Computed values

## Ag4Ca5Zn, (101)-oriented film, ~7 Å slab cut parallel to the {510} planes of the cubic parent structure
rev-vdW-DF2 results
electron work function: 3.35 eV

## IrPTe (Pbca), (001) slab, thickness t = 18.3 Å
PET-MAD-S 1.6 (machine-learned potential) results
surface formation energy: 0.74 J m⁻²